When C1 Hf2 N3 Zr2 (R3̄m, No. 166) is calculated with DFT-PBEsol, the ρ is 10.42 g/cm³ and the D(EF) is 0.28 per eV per atom.
We ran r2SCAN+rVV10 on ThTiBr₈ (thorium titanium bromide) (P4̄3m, No. 215) and found that its ρ is 3.46 g/cm³, its decomposition energy (negative if stable) is 208 meV per atom and its cohesive energy is 3.76 eV atom⁻¹.
When AlHf₂N₃ (aluminum hafnium nitride) (R3m, No. 160) is calculated with r2SCAN+rVV10, the ρ is 10.33 g/cm³, the cohesive energy is 6.90 eV atom⁻¹ and the D(EF) is 0.17 per eV per atom.
When LiBr·H2O (Pmma) is calculated with r2SCAN+rVV10, the ρ is 2.79 g/cm³, the decomposition energy (negative if stable) is -7 meV per atom and the cohesive energy is 3.49 eV atom⁻¹. In the lab, LiBr(H2O) (phase not stated) shows a density of 2.51 g/cm³.
When SnTe (tin telluride) (P6₃/mmc, No. 194) is calculated with r2SCAN+rVV10, the ρ is 6.35 g/cm³, the decomposition energy (negative if stable) is 68 meV per atom, the cohesive energy is 3.20 eV atom⁻¹ and the D(EF) is 0.15 per eV per atom. As measured, SnTe (Fm-3m) has a cohesive energy of 568 kJ/mol (heats of formation). As measured, SnTe (cubic, Fm-3m) has a density of 6.45 g/cm³.
We ran r2SCAN+rVV10 on Li₃TaO₄ (lithium tantalum oxide) (C2/m, No. 12) and found that its ρ is 5.20 g/cm³ and its cohesive energy is 5.78 eV atom⁻¹.
We ran DFT-r2SCAN on PaIr₂P₂ (protactinium iridium phosphide) (P3̄m1, No. 164) and found that its ρ is 13.02 g/cm³, its decomposition energy (negative if stable) is 83 meV per atom, its cohesive energy is 6.43 eV atom⁻¹ and its D(EF) is 0.39 per eV per atom.
We ran DFT-r2SCAN on La₄Sb₃ (lanthanum antimonide) (I4̄3d, No. 220) and found that its ρ is 6.65 g/cm³, its decomposition energy (negative if stable) is 7 meV per atom, its cohesive energy is 4.66 eV atom⁻¹ and its D(EF) is 1.19 per eV per atom.
When Li2Si7O15 (Aem2) is calculated with r2SCAN+rVV10, the ρ is 2.46 g/cm³, the decomposition energy (negative if stable) is 19 meV per atom and the cohesive energy is 6.28 eV atom⁻¹.
We ran DFT-r2SCAN on TiAl4C4 (I4/m) and found that its ρ is 3.10 g/cm³, its decomposition energy (negative if stable) is 285 meV per atom, its cohesive energy is 5.60 eV atom⁻¹ and its D(EF) is 0.29 per eV per atom.
When CaSc2I6 (P312) is calculated with r2SCAN+rVV10, the ρ is 4.49 g/cm³ and the cohesive energy is 3.58 eV atom⁻¹.
When Li₄RuGe (lithium ruthenium germanide) (Immm, No. 71) is calculated with DFT-r2SCAN, the ρ is 4.05 g/cm³, the decomposition energy (negative if stable) is 149 meV per atom and the D(EF) is 0.34 per eV per atom.
We ran DFT-r2SCAN on the Na-Tl compound Na₃Tl₂ (R3̄m, No. 166) and found that its ρ is 5.90 g/cm³, its decomposition energy (negative if stable) is 2 meV per atom, its cohesive energy is 1.63 eV atom⁻¹ and its D(EF) is 0.38 per eV per atom.
When 2H-MoTe₂ is calculated with optB86b-vdW, the ρ is 7.67 g/cm³ and the decomposition energy (negative if stable) is -78 meV per atom. As measured, MoTe2 (P63/mmc) has a density of 7.8 g/cm³ (2H (α)).
When Ca1 N1 Nb1 O2 (I4cm, No. 108) is calculated with DFT-r2SCAN, the ρ is 4.78 g/cm³ and the cohesive energy is 6.30 eV atom⁻¹.
When Ti2Be2InC2 (R-3m) is calculated with DFT-r2SCAN, the ρ is 5.22 g/cm³ and the D(EF) is 0.322 per eV per atom.
When the Li-Ca-Cu compound Li₃CaCu₂ (P6/mmm, No. 191) is calculated with DFT-r2SCAN, the ρ is 2.91 g/cm³, the decomposition energy (negative if stable) is 87 meV per atom, the cohesive energy is 2.40 eV atom⁻¹ and the D(EF) is 0.39 per eV per atom.
We ran optB86b-vdW on MgHg₂Se₃ (magnesium mercury selenide) (P3m1, No. 156) and found that its ρ is 6.39 g/cm³ and its decomposition energy (negative if stable) is 35 meV per atom.
We ran r2SCAN+rVV10 on As3 Cl2 Li1 O4 (Cc, No. 9) and found that its ρ is 3.68 g/cm³, its decomposition energy (negative if stable) is 36 meV per atom and its cohesive energy is 3.86 eV atom⁻¹.
When BaNiS₂ (barium nickel sulfide) (Cmcm, No. 63) is calculated with r2SCAN+rVV10, the ρ is 4.59 g/cm³, the decomposition energy (negative if stable) is 34 meV per atom and the cohesive energy is 4.77 eV atom⁻¹. In experiments on BaNiS2 (tetragonal, P4/nmm), the density is 4.94 g/cm³ (single crystal, directly measured density).
When S1 Se1 Ta1 (Pm, No. 6) is calculated with DFT-r2SCAN, the ρ is 7.34 g/cm³, the decomposition energy (negative if stable) is -1 meV per atom, the cohesive energy is 5.55 eV atom⁻¹ and the D(EF) is 0.56 per eV per atom.
We ran DFT-r2SCAN on Al1 B1 Ba1 S4 (I222, No. 23) and found that its ρ is 3.05 g/cm³, its decomposition energy (negative if stable) is 51 meV per atom and its cohesive energy is 4.77 eV atom⁻¹.
We ran DFT-r2SCAN on BaRh (Cmcm) and found that its ρ is 6.55 g/cm³, its decomposition energy (negative if stable) is 6 meV per atom, its cohesive energy is 3.96 eV atom⁻¹ and its D(EF) is 0.62 per eV per atom.
When Se4 Si1 Ti1 (C2/m, No. 12) is calculated with r2SCAN+rVV10, the ρ is 4.48 g/cm³, the decomposition energy (negative if stable) is 56 meV per atom and the cohesive energy is 4.27 eV atom⁻¹.
When cubic TlMnCl₃ is calculated with r2SCAN+rVV10, the ρ is 4.96 g/cm³, the decomposition energy (negative if stable) is 7 meV per atom and the cohesive energy is 3.47 eV atom⁻¹. When TlMnCl3 (phase not stated) is measured, the density is 4.74 g/cm³ (297 K, immersion in n-dodecane).
We ran r2SCAN+rVV10 on La1 N1 O1 Sr1 (I4₁md, No. 109) and found that its ρ is 5.94 g/cm³, its decomposition energy (negative if stable) is 42 meV per atom and its cohesive energy is 5.73 eV atom⁻¹.
When HfReSi (hafnium rhenium silicide) (P6̄2m, No. 189) is calculated with rev-vdW-DF2, the ρ is 13.85 g/cm³, the decomposition energy (negative if stable) is -195 meV per atom and the D(EF) is 0.24 per eV per atom.
When BaYTe₂ (barium yttrium telluride) (R3̄m, No. 166) is calculated with r2SCAN+rVV10, the ρ is 5.75 g/cm³, the decomposition energy (negative if stable) is 24 meV per atom, the cohesive energy is 4.72 eV atom⁻¹ and the D(EF) is 0.45 per eV per atom.
When epsilon-Au₃In is calculated with DFT-r2SCAN, the ρ is 15.92 g/cm³, the decomposition energy (negative if stable) is -1 meV per atom, the cohesive energy is 3.28 eV atom⁻¹ and the D(EF) is 0.29 per eV per atom.
When B1 C2 Ta1 (R3̄m, No. 166) is calculated with DFT-r2SCAN, the ρ is 7.64 g/cm³, the decomposition energy (negative if stable) is 621 meV per atom, the cohesive energy is 7.18 eV atom⁻¹ and the D(EF) is 0.10 per eV per atom.
We ran DFT-r2SCAN on LiYS2 (R-3m) and found that its ρ is 3.25 g/cm³, its decomposition energy (negative if stable) is -46 meV per atom and its cohesive energy is 5.02 eV atom⁻¹.
When TaCoB2 (Pnma) is calculated with DFT-r2SCAN, the ρ is 11.56 g/cm³, the decomposition energy (negative if stable) is 18 meV per atom, the cohesive energy is 6.88 eV atom⁻¹ and the D(EF) is 0.33 per eV per atom.